Calculated properties

Within r2SCAN+rVV10 on rev-vdW-DF2 geometries, an ordered monolayer of the amine C6H7N (R-NH2 → RNH2*, R = phenyl) on bare Al(111) (4.84 molecules per nm², 2 per cell) (remark: this kind of calculation missed its lab check; such changes were mostly too negative; a thicker slab binds a little more weakly; not every molecule is bonded to the surface) is found to have a change in work function after coating (Δφ) of -1.62 eV.
An ordered monolayer of the carboxylic acid C7H6O2 (R-COOH → RCOO* + H*, R = phenyl, H* on a surface anion) on alpha-phase Al2O3 with a clean exposed (1-102) plane (4.11 molecules per nm², 2 per cell) was studied in rev-vdW-DF2 (remark: this kind of calculation missed its lab check; such changes were mostly too negative), where its work function change upon coating (vacuum level shift, no band bending) equals -2.00 eV.
Within rev-vdW-DF2, an ordered monolayer of the carboxylic acid C13H10O2 (R-COOH → RCOO* + ½ H2, R = biphenyl-4-yl) on pristine Rh(111) (4.6 molecules per nm², 2 per cell) (remark: this kind of calculation missed its lab check; such changes were mostly too negative) is found to have a change in work function after coating (Δφ) of -1.95 eV.
Within r2SCAN+rVV10 on rev-vdW-DF2 geometries, an ordered monolayer of the carboxylic acid C7H5F9O2 (R-COOH → RCOO* + H*, R = 1H,1H,2H,2H-perfluorohexyl, H* on a surface anion) on bare m-HfO2(-111) surface (2.29 molecules per nm², 1 per cell) (remark: this kind of calculation missed its lab check; such changes were mostly too negative) is found to have a work function change upon coating (vacuum level shift, no band bending) of -0.38 eV.
Within BEEF-vdW on rev-vdW-DF2 geometries, an ordered monolayer of C6H6O (R-OH → RO* + ½ H2, R = phenyl) on pristine Ni(111) (4.81 molecules per nm², 2 per cell) (remark: this kind of calculation missed its lab check; such changes were mostly too negative) is found to have a change in work function after coating (Δφ) of -1.24 eV.
An ordered monolayer of the alkyne C6H10 (R-C≡CH → RCC* + ½ H2, R = butyl) on adsorbate-free RuAl(110) (5.32 molecules per nm², 2 per cell) was studied in BEEF-vdW on rev-vdW-DF2 geometries (remark: this kind of calculation missed its lab check; r2SCAN+rVV10's magnetism here may be an artefact; such changes were mostly too negative), where its change in work function after coating (Δφ) equals -1.19 eV.
An ordered monolayer of the carboxylic acid C5H10O2 (R-COOH → RCOO* + ½ H2, R = butyl) on bare CoSi2(111), ending in a Si-Co-Si trilayer (5.47 molecules per nm², 2 per cell) was studied in r2SCAN+rVV10 on rev-vdW-DF2 geometries (remark: this kind of calculation missed its lab check; such changes were mostly too negative; includes a rearrangement of the surface), where its change in work function after coating (Δφ) equals -3.37 eV.
An ordered monolayer of the thiol C12H23F3S (R-SH → RS* + H*, R = 12,12,12-trifluorododecyl, H* on a surface anion) on adsorbate-free GaN(10-10) (3.04 molecules per nm², 1 per cell) was studied in BEEF-vdW on rev-vdW-DF2 geometries (remark: this kind of calculation missed its lab check; such changes were mostly too negative), where its work function change upon coating (vacuum level shift, no band bending) equals 0.75 eV.
Within r2SCAN+rVV10 on rev-vdW-DF2 geometries, an ordered monolayer of the thiol C2H6S (R-SH → RS* + ½ H2, R = ethyl) on bare Ir(111) (4.49 molecules per nm², 2 per cell) (remark: this kind of calculation missed its lab check; such changes were mostly too negative) is found to have a change in work function after coating (Δφ) of -2.10 eV.
Within BEEF-vdW on rev-vdW-DF2 geometries, an ordered monolayer of the carboxylic acid C9H18O2 (R-COOH → RCOO* + ½ H2, R = octyl) on pristine Cu(110) (3.72 molecules per nm², 1 per cell) (remark: this kind of calculation missed its lab check; such changes were mostly too negative; a thicker slab binds a little more weakly) is found to have a change in work function after coating (Δφ) of -0.13 eV.
An ordered monolayer of the thiol C6HF5S (R-SH → RS* + H*, R = pentafluorophenyl, H* on a surface anion) on bare rutile SnO2(110) (3.11 molecules per nm², 2 per cell) was studied in rev-vdW-DF2 (remark: this kind of calculation missed its lab check; sensitive to the slab's thickness; such changes were mostly too negative), where its work function change upon coating (vacuum level shift, no band bending) equals -0.22 eV.
An ordered monolayer of the alcohol C8H18O (R-OH → RO* + ½ H2, R = octyl) on adsorbate-free NiAl(110) (3.46 molecules per nm², 2 per cell) was studied in r2SCAN+rVV10 on rev-vdW-DF2 geometries (remark: this kind of calculation missed its lab check; such changes were mostly too negative), where its change in work function after coating (Δφ) equals -1.88 eV.
Within optB88-vdW on rev-vdW-DF2 geometries, an ordered monolayer of the phosphonic acid C6H2F5O3P (R-PO(OH)2 → RPO3H* + H*, R = pentafluorophenyl, H* on a surface anion) on bare m-WO3(001) surface (3.69 molecules per nm², 2 per cell) (remark: this kind of calculation missed its lab check; such changes were mostly too negative; protons moved, so the layer isn't quite the equation's product) is found to have a work function change upon coating (vacuum level shift, no band bending) of -0.55 eV.
An ordered monolayer of the carboxylic acid C7H6O2 (R-COOH → RCOO* + ½ H2, R = phenyl) on pristine Pt(111) (4.28 molecules per nm², 2 per cell) was studied in r2SCAN+rVV10 on rev-vdW-DF2 geometries (remark: this kind of calculation missed its lab check; such changes were mostly too negative), where its change in work function after coating (Δφ) equals -2.25 eV.
Within optB88-vdW on rev-vdW-DF2 geometries, an ordered monolayer of the carboxylic acid C7H5F9O2 (R-COOH → RCOO* + H*, R = 1H,1H,2H,2H-perfluorohexyl, H* on a surface anion) on bare wurtzite ZnO(10-10) (2.98 molecules per nm², 1 per cell) (remark: this kind of calculation missed its lab check; such changes were mostly too negative) is found to have a work function change upon coating (vacuum level shift, no band bending) of 0.45 eV.
Within rev-vdW-DF2, an ordered monolayer of C6H6O (R-OH → RO* + H*, R = phenyl, H* on a surface anion) on adsorbate-free RuO2(110) (3.4 molecules per nm², 2 per cell) (remark: this kind of calculation missed its lab check; r2SCAN+rVV10's magnetism here may be an artefact; such changes were mostly too negative; without spin, though the layer may be magnetic) is found to have a change in work function after coating (Δφ) of -0.85 eV.